crystal  system  theory  remark  electromechanical coupling kt² [%]
Y-doped wurtzite GaN with Y on 50% of cation sites  zero external stress, random alloy modelled by one Ga24Y24N48 SQS  DFT (PBEsol)  not checked against measurements  21.0
wurtzite ZnO  (0001) film at -3% biaxial strain  r²SCAN+rVV10  not checked against measurements  4.2
wurtzite AlN with In on 4.17% of the cation sites and La on 4.17% of the cation sites  stress-free, one quasi-random Al44In2La2N48 cell  r2SCAN meta-GGA  the same calculation in r2SCAN+rVV10 missed its lab check  5.9
wurtzite AlN with Ca on 16.7% of the cation sites and Si on 16.7% of the cation sites  (0001) film at -3% biaxial strain, one quasi-random Al32Ca8Si8N48 cell  DFT-LDA  the same calculation in r2SCAN+rVV10 missed its lab check; functionals disagree widely  1.8